First-principles data

Compound	Symmetry	Case	Method	Remark	Result
HfO₂(1̄11) (monoclinic, clean surface)	-	surface Hf atom (bonded to 6 O, and to F of the adsorbate; 1.0 Å below the adsorbate-free surface's top heavy atom; one of 3 alike) beside reacted NF3 (split into NO (with O from the slab, with no bond to the surface) and 3 × F (on Hf)), surface concentration Γ = 0.76 nm⁻²	HSE06 ΔSCF on r2SCAN+rVV10 geometries	its lab check passed, but had no case like this; its calibration, in a metal, may not carry over; other products may be lower; less sure for a transition metal in a compound	Hf 4f7/2 binding energy (referenced to the vacuum level of the adsorbate-free surface, calibrated to one measured line) 21.71 eV
amorphous InGaZnO₄ (a-InGaZnO₄)	-	Ga atom (neighbours O at 1.83, 1.85, 1.85 and 1.92 Å; nearest metal Zn at 3.05 Å; 3.78 Å from the defect) at an O vacancy (charge +2; the missing O was bonded to 2 In, 1 Ga and 1 Zn; nearest metals Ga at 2.1 Å, In at 2.4 Å, Zn at 2.6 Å, In at 2.8 Å and Zn at 3.2 Å)	DFT-r2SCAN	such values missed their lab check; a learned potential made the glass; includes a lasting rearrangement of the glass	quadrupole interaction constant C_Q of the ⁷¹Ga nucleus 13.0 MHz; quadrupolar asymmetry 0.41
Zn-doped monoclinic HfO₂ (P21/c) with Zn on 9.38% of cation sites and charge-compensating vacancies on 4.69% of O sites	-	stress-free, Hf₂₉Zn₃O₆₁ SQS supercell, one configuration	DFT-HSE06	not checked against measurements	pseudocubic lattice parameter, shortest axis 5.135 Å; intermediate pseudo-cubic cell parameter 5.138 Å; max(a_pc, b_pc, c_pc) 5.294 Å
dissociative electron attachment to gas-phase CrOF₂ yielding O⁻ and CrF₂	-	-	ωB97M-V//ωB97X-D3(BJ)	not checked against measurements; unsure, as CCSD(T) disagrees	0 K thermochemical threshold energy 3.11 eV
MoSi2	I4/mmm	cleavage on the (103) plane, C11b structure	DFT-r2SCAN	this method missed its lab check; r2SCAN probably overstates the clean faces' magnetism; leaves out plastic flow and lattice trapping	Griffith K_Ic for the least tough crack-front direction 1.52 MPa m^0.5; mode I critical stress intensity factor from the Griffith criterion, maximized over crack-front directions 1.53 MPa m^0.5
regular Si-O bond near the interface of HfO2/SiO2 on Si0.75Ge0.25(001) strained to Si	-	0.5 Å into the amorphous SiO2 from interface 1, the upper (001) face of Si0.75Ge0.25 against SiO2, total charge 0, reaction: Si-O + NH3 → Si-NH2 + H-O	DFT-HSE06	one path at one site in one model; may include a change elsewhere in the stack; the products have a lower arrangement; not checked against measurements	formation energy of the final state from the neutral site and gas-phase NH₃ 0.79 eV
hydrogenated amorphous silicon, with 10% H (modelled as H12Si108)	-	reaction Si-H + H2O → Si-OH + H2 of one molecule with one Si-H bond, at one 1.5 Å bond picked for a low transition state, with the attacked Si bonded to H at 1.50, Si at 2.32, Si at 2.37 and Si at 2.38 Å, and the leaving H to 1 Si	rev-vdW-DF2 on r2SCAN+rVV10 geometries	barely checked against measurements; a learned potential made the glass; other bonds change too; probably about 0.2 eV too low, to judge by coupled cluster on molecules; includes the molecule's move from another atom, where it may react more easily	activation barrier ΔE‡ referenced to the molecule's most stable precursor state at the bond 1.93 eV
unsupported 8-cation-layer (101) slab cleaved from ferroelectric o-ZrO₂ (Pca21)	-	polar along c, both faces bare	one-shot HSE06 on r2SCAN+rVV10 orbitals and geometries	not checked against measurements; it may have no barrier to the lower form; only metastable; the k-mesh can miss a band edge	ionisation energy of the positively polarised face 5.70 eV; ionization energy (IE) at the face with negative polarization charge 7.38 eV; E_vac − E_CBM at the positive polar face 1.86 eV; electron affinity (EA) on the face with negative polarisation charge 3.54 eV; calculated VBM–CBM gap (counting any surface states) 3.84 eV
GeSi₃	P4̄m2, #115	Rh dopant on a Si site (RhSi), ordered alloy, Wyckoff 1c, site NN: 4 Si, d_avg = 2.36 Å	r2SCAN with HSE06 band edges	unreliable, as a larger cell changes the relaxation energy greatly; this method missed its lab check on levels	relaxation energy for hole capture in charge state 0 0.20 eV; average phonon energy ⟨ħω⟩ for hole trapping at a defect of charge 0 29 meV
Mg substituting for Ru at the Σ3 (112)[1-10] symmetric tilt grain boundary in CsCl-type RuAl	-	one solute atom per 0.87 nm²	DFT-PBEsol	not checked against measurements	energy of the solute at its most stable segregation site minus that on a substitutional site in bulk RuAl -0.48 eV
CH₃CH₂CH₂CH₃(ads) → CH₃CH₂CH₂CH₂(ads) + H(ads) on Si-terminated tetragonal WSi₂(112)	-	-	harmonic transition-state theory on RPBE//rev-vdW-DF2	the reactant is unbound in this method, so this means little	base-10 logarithm of the forward reaction rate constant in s⁻¹ at 200 °C -3.6; base-10 logarithm of the forward reaction rate constant in s⁻¹ at 300 °C -1.0; base-10 logarithm of the forward reaction rate constant in s⁻¹ at 400 °C 0.9
gaseous 1,4-C6H4F2	-	name: 1,4-difluorobenzene	CCSD(T)//ωB97X-D3(BJ)	-	vertical IE 9.42 eV; adiabatic ionization energy 9.13 eV
amorphous indium gallium zinc oxide with an atomic ratio of In:Ga:Zn = 2:1:2	-	Zn atom (bonded to 5 O; to 4 O without the defect; 3.61 Å from the defect) at an O vacancy holding one H (charge -1; as H on metal; the missing O was bonded to 3 In and 1 Ga; nearest metals Ga at 1.6 Å, In at 2.2 Å, In at 2.4 Å, In at 2.5 Å and Ga at 3.4 Å)	HSE06 on r2SCAN geometries	such values missed their lab check; a learned potential made the glass; the structure isn't a minimum in HSE06; it may ionize in a larger cell; metals trap two of the electrons, and in HSE06 such forms are almost never as stable as charge +1	⁶⁷Zn quadrupole coupling C_Q (eQV_zz/h) 20.6 MHz
complex of one oxygen vacancy and added SH near the boundary between an amorphous SiO₂ film and the underlying amorphous InGaZnO₄ (atomistic model 2)	-	a-InGaZnO₄ side of interface 1, d = 0.5 Å	DFT-HSE06	one site in one model; includes a wider rearrangement of the stack; the passivant doesn't stay bonded at the defect; not checked against measurements	SH-radical binding energy (bound if >0), q = +1 before and after binding 4.46 eV
Na	P6₃/mmc, #194	r2SCAN-relaxed structure	DFT-HSE06	-	ballistic-limit conductance per cross-sectional area, current crossing the (0001) plane 0.526 ×10¹⁵ S/m²; ballistic-limit conductance per cross-sectional area, current crossing the (101̄0) plane 0.525 ×10¹⁵ S/m²; ballistic-limit conductance per cross-sectional area, current crossing the (112̄0) plane 0.525 ×10¹⁵ S/m²; ballistic-limit conductance per cross-sectional area, current crossing the (101̄1) plane 0.524 ×10¹⁵ S/m²
non-crystalline Si₄O₅N₂	-	reaction Si-O + H2O → Si-OH + H-O of one molecule with one Si-O bond, pristine network before the molecule arrives, at one representative 1.62 Å bond from the attacked Si in its SiO4 unit to the leaving O, which bridges 2 Si at 128°	r2SCAN+rVV10	a learned potential made the glass	Bader effective charge of the Si being attacked 3.26 e; partial charge (Bader) on the leaving O -1.62 e
electron-induced heterolysis TiCl(OH)₃ → TiCl(OH)₂⁺ + OH⁻ in the gas phase	-	-	r2SCAN-D4//ωB97X-D3(BJ)	not checked against measurements	0 K thermochemical threshold energy 10.71 eV
bare Si(100), with buckled dimers (p(2×2))	-	surface Si atom (bonded to 3 Si, and to As of the adsorbate; 0.2 Å below the adsorbate-free surface's top heavy atom) beside reacted AsH3 (split into AsH2 (on Si) and H (on Si)), coverage 0.85 per nm²	r2SCAN+rVV10	other products may be lower	lower end of the Si–Si bond-length range 2.35 Å; longest Si–Si bond 2.45 Å; distance from surface Si to the bonded As atom of the adsorbate 2.38 Å
Ru at the Σ11 (113)[1-10] symmetric tilt grain boundary in fcc Rh	-	substituting for Rh, 8.35 solute atoms per nm²	PBEsol + Landauer transport	the same calculation in r2SCAN missed its lab check on pure metals' clean boundaries; the solute hardly binds there; the solute's site lies off the boundary plane; may not be converged	solute-induced increase in specific grain boundary resistance 0.086 fΩ m²; AR 0.288 fΩ m²; mean electron reflection probability 40.3 %; areal Landauer conductance 1.401 ×10¹⁵ S/m²
reaction Bi(NH₂)₃(g) → Bi(NH₂)₂(g) + NH₂(g)	-	-	B2GP-PLYP-D3(BJ)//ωB97X-D3(BJ)	not checked against measurements	bond dissociation energy at 0 K 2.47 eV
amorphous Ta2O5	-	reaction Ta-O + H2O → Ta-OH + H-O of one molecule with one Ta-O bond, at the bond with the lowest transition state found	r2SCAN+rVV10	barely checked against measurements; a learned potential made the glass; probably about 0.2 eV too low, to judge by coupled cluster on molecules; the search is unsure in glasses with a metal; the attacked bond doesn't fully break; includes the molecule's move from another atom, where it may react more easily	activation barrier ΔE‡ referenced to the molecule's most stable precursor state at the bond 0.37 eV
Ru	P6₃/mmc, #194	atomic O adsorbate on the (0001)-oriented surface, O coordinated to 1 edge Ru and 2 terrace Ru in an fcc site at the A step (close-packed, square microfacet) of the unreconstructed stepped (011̄9) surface, 10.5 Å mean terrace width, A/B steps alternating, 1 O every 8.1 Å along the step	DFT-PBEsol	not checked against measurements; on a coarse k-mesh; may be a saddle	energy above the most favorable binding site at the step 0.53 eV
an O vacancy near the interface of amorphous SiO2 on monolayer MoS2	-	2.5 Å into the amorphous SiO2 from interface 1, total charge +1, reaction: Si-H-Si → Si-Si + H on a nearby anion	r2SCAN+rVV10	one path at one site in one model; may include a change elsewhere in the stack; not checked against measurements	barrier for the forward reaction 2.79 eV
YAG (Y₃Al₅O₁₂)	-	Na dopant on an Y site (NaY)	DD-RSH-CAM	-	closest sodium–oxygen distance, charge state 0 2.32 Å; off-centre displacement of the Na atom at charge 0 0.13 Å; closest sodium–oxygen distance, charge state -1 2.31 Å; off-centre displacement of the Na atom at charge -1 0.13 Å; closest sodium–oxygen distance, charge state -2 2.39 Å; off-centre displacement of the Na atom at charge -2 0.00 Å